Simulation summary

Calculations on marcasite FeTe2 with RPBE (remark: doubtful: it includes the strain energy of another functional's geometry) yield an enthalpy of formation of -0.11 eV atom⁻¹. As measured, it has a formation enthalpy of -17.2 kcal/mol (298 K).
Calculations on Mg1 O2 Pt1(11-20) surface [R-3m] (film 5.9 angstroms in thickness) with DFT (PBE) yield a work function Φ of 4.68 eV.